Calculations on cubic barium aluminum niobate (space group Fm-3m, no. 225) with DFT-HSE06 yield a Poisson's ratio (Voigt–Reuss–Hill average) of 0.253, an isotropic aggregate VP of 6.966 km s⁻¹, a polycrystalline transverse sound velocity of 4.004 km s⁻¹ and a Debye characteristic temperature from elastic data of 569.6 K.

Calculations on orthorhombic Ca3S2Se (space group Immm, no. 71) with r²SCAN+D3(BJ) (remark: doubtful) yield an electron effective mass m* of 0.42 m_e.